First-principles data

When a (110) film of HfPtPb (about 11 Å thick, with Si for the outermost Pb) is calculated with SOGGA, the mean density of states in a window of roughly ±0.2 eV centred on EF is 0.397 states/eV per atom.
When the (001) surface of V3Ru (Cmcm) (4.2 Å film) is calculated with GGA-PBEsol, the mean density of states in a window of roughly ±0.2 eV centred on EF is 1.456 states/eV per atom.
We ran r²SCAN on RuCo2Al (Fm-3m) and found that its mean density of states in a window of roughly ±0.2 eV centred on EF is 0.296 states/eV per atom, its ⟨vF⟩ is 6.841 10⁵ m/s, its spin polarisation in the vicinity of the Fermi level is 22.46 %, its modulus of rigidity (Hill average) is 102.3 GPa, its VRH-averaged elastic modulus E is 263.5 GPa and its c11 is 285.4 GPa.
When a (001) film of La3Y2Au3 (about 11 Å thick (on the ordered crystal's own axes), with Sc for the outermost Y) is calculated with DFT-LDA, the mean density of states in a window of roughly ±0.2 eV centred on EF is 1.665 states/eV per atom.
We ran r2SCAN+SOC on Ta2Nb(100) surface (I4/mmm) (6.6 Å film) and found that its mean density of states in a window of roughly ±0.2 eV centred on EF is 1.215 states/eV per atom.
When the (110) surface of Y2PdGa (P4/mmm) (12.4 Å film) is calculated with WC (remark: doubtful), the mean density of states in a window of roughly ±0.2 eV centred on EF is 0.690 states/eV per atom.
When the (101) surface of BaMgAu (P4/nmm) (11.9 Å film) is calculated with DFT-LDA, the mean density of states in a window of roughly ±0.2 eV centred on EF is 0.800 states/eV per atom.
We ran r²SCAN on the (101) surface of Sc5Ru4In (P4/mmm) (12.6 Å film) and found that its mean density of states in a window of roughly ±0.2 eV centred on EF is 0.697 states/eV per atom.
When PtNiAgAl3 (P3m1) is calculated with HSE (remark: doubtful), the mean density of states in a window of roughly ±0.2 eV centred on EF is 0.310 states/eV per atom.
When the (001) surface of Zr2In (C2/m) (6.9 Å film) is calculated with r2SCAN+rVV10, the mean density of states in a window of roughly ±0.2 eV centred on EF is 0.865 states/eV per atom.
We ran HSE on a (110) film of WCu4Al3 (about 8 Å thick, with Ta for the outermost Al) and found that its mean density of states in a window of roughly ±0.2 eV centred on EF is 0.353 states/eV per atom.
We ran r²SCAN on Zr4ZnIn(110) surface (C2/m) (3.6 Å film) (remark: doubtful) and found that its mean density of states in a window of roughly ±0.2 eV centred on EF is 0.880 states/eV per atom.
We ran MS-B86bl on a (110) film of NiAl5 (about 8 Å thick, with Co for the outermost Al) and found that its mean density of states in a window of roughly ±0.2 eV centred on EF is 0.556 states/eV per atom, its spin polarisation in the vicinity of the Fermi level is -18.86 % and its max. atomic spin moment ms is 1.727 Bohr magnetons.
When the (10-11) surface of Fe3Ga2 (R-3m) (6.7 Å film) is calculated with GGA-PBEsol, the mean density of states in a window of roughly ±0.2 eV centred on EF is 0.823 states/eV per atom, the spin polarisation in the vicinity of the Fermi level is -36.63 % and the max. atomic spin moment ms is 2.736 Bohr magnetons.
When Fe4Pt3Pd2(100) surface (C2/m) (8.0 Å film) is calculated with vdW-DF-cx, the mean density of states in a window of roughly ±0.2 eV centred on EF is 1.061 states/eV per atom and the max. atomic spin moment ms is 3.229 Bohr magnetons.
When In8Sn(001) surface (I4/mmm) (10.0 Å film) is calculated with r²SCAN (remark: doubtful), the mean density of states in a window of roughly ±0.2 eV centred on EF is 0.399 states/eV per atom.